First-principles data

a Si dangling bond (backed by three O) near the interface of SiO2 on Si(001) (model 2) (2.6 Å into the amorphous SiO2 from interface 1, total charge 0, reaction: Si-H + H′2 → Si-H′ + HH′) was studied in r²SCAN+rVV10 (remark: one path at one site in one model; the same calculation in HSE06 missed its lab check), where its energy of the initial state relative to the neutral passivated site alone and H2 in the gas equals -0.12 eV, its energy of the transition state relative to the neutral passivated site alone and H2 in the gas equals 2.61 eV and its energy of the final state relative to the neutral passivated site alone and H2 in the gas equals -0.10 eV.